{"compound": "4H-SiC", "space_group": "P63mc", "system": "Be on Si's site next to P on C's site, 4H polytype, charge 0, spin 1/2, on the hexagonal site of Si and the quasi-cubic site of C, about C1 symmetry", "method": "DD-PBE0 on HSE06 geometries", "total net spin on beryllium atoms [electrons]": 0.06, "total net spin on carbon atoms [electrons]": 0.61, "total net spin on phosphorus atoms [electrons]": 0.23, "total net spin on silicon atoms [electrons]": 0.10}